Simulation summary

According to r2SCAN, potassium incorporated on the silicon sublattice (K_Si) in beta-silicon nitride (q = -3, off-site relaxation to a geometry resembling K_i + neighboring vacancy) (remark: rough, as a distortion around the defect is nearly unstable) has an on-site force constant of K along the softest direction of 3.1 eV/Å², a K self-force constant in the principal direction of intermediate stiffness of 8.2 eV/Å² and a maximum principal value of the onsite force-constant tensor Φii of the potassium atom of 16.1 eV/Å².